- HgZn₂Se₃ (Cc, monoclinic): DD-r2SCANH with spin-orbit coupling excess of the smallest direct bandgap over the fundamental bandgap at the DD-r2SCANH level 0.00 eV
- La₂Si₃O₉ (P1̄, triclinic): DD-r2SCANH with spin-orbit coupling excess of the smallest direct bandgap over the fundamental bandgap at the DD-r2SCANH level 0.00 eV
- AuSeO₃ (P1̄, triclinic): DD-r2SCANH with spin-orbit coupling excess of the smallest direct bandgap over the fundamental bandgap at the DD-r2SCANH level 0.15 eV
- Sr-hardystonite (Sr₂ZnSi₂O₇): DD-r2SCANH with spin-orbit coupling excess of the smallest direct bandgap over the fundamental bandgap at the DD-r2SCANH level 0.43 eV
- orthorhombic CaBi₂Ta₂O₉: DD-r2SCANH with spin-orbit coupling excess of the smallest direct bandgap over the fundamental bandgap at the DD-r2SCANH level 0.06 eV
- Sr2HgSe3 (Cc): DD-r2SCANH with spin-orbit coupling excess of the smallest direct bandgap over the fundamental bandgap at the DD-r2SCANH level 0.02 eV
- V2O5 (Pnma): DD-r2SCANH excess of the smallest direct bandgap over the fundamental bandgap at the DD-r2SCANH level 0.16 eV
- PaSbO₅ (C2/c, monoclinic): DD-r2SCANH with spin-orbit coupling excess of the smallest direct bandgap over the fundamental bandgap at the DD-r2SCANH level 0.12 eV
- Li₂ZnSnSe₄ (Pc, monoclinic): DD-r2SCANH with spin-orbit coupling excess of the smallest direct bandgap over the fundamental bandgap at the DD-r2SCANH level 0.00 eV
- PbSb2O6-type CaSb2O6 (P-31m): DD-r2SCANH with spin-orbit coupling excess of the smallest direct bandgap over the fundamental bandgap at the DD-r2SCANH level 0.30 eV
- Cd₂ZnSe₃ (Cc, monoclinic): DD-r2SCANH with spin-orbit coupling excess of the smallest direct bandgap over the fundamental bandgap at the DD-r2SCANH level 0.00 eV
- Cd₂GeSiP₄ (I4̄, tetragonal): DD-r2SCANH with spin-orbit coupling excess of the smallest direct bandgap over the fundamental bandgap at the DD-r2SCANH level 0.00 eV
- Bi₁₇In₆AlO₃₆ (P1, triclinic): DD-r2SCANH with spin-orbit coupling excess of the smallest direct bandgap over the fundamental bandgap at the DD-r2SCANH level 0.11 eV
- Cu₂MgSiSe₄ (Pmn2₁, orthorhombic): DD-r2SCANH with spin-orbit coupling excess of the smallest direct bandgap over the fundamental bandgap at the DD-r2SCANH level 0.00 eV
- Ba3Sn2O7 (I4/mmm): DD-r2SCANH with spin-orbit coupling excess of the smallest direct bandgap over the fundamental bandgap at the DD-r2SCANH level 0.26 eV
- CdGeAsP (I2₁2₁2₁, orthorhombic): DD-r2SCANH with spin-orbit coupling excess of the smallest direct bandgap over the fundamental bandgap at the DD-r2SCANH level 0.00 eV